DFT results

Task: estimate the r2SCAN meta-GGA result for germanium dioxide (#15).
Answer: field gradient Vzz (Ge) 1.25 ×10²¹ V/m², field gradient's asymmetry (Ge) 0.76, quadrupole coupling size (Ge) 5.93 MHz and highest NQR line (Ge) 0.941 MHz

Task: estimate the r2SCAN meta-GGA result for CuNbTe2 (#11).
Answer: field gradient Vzz (Cu) 2.05 ×10²¹ V/m², field gradient's asymmetry (Cu) 0.51, quadrupole coupling size (Cu) 10.9 MHz, highest NQR line (Cu) 5.70 MHz, field gradient Vzz (Nb) -4.11 ×10²¹ V/m² and field gradient's asymmetry (Nb) 0.45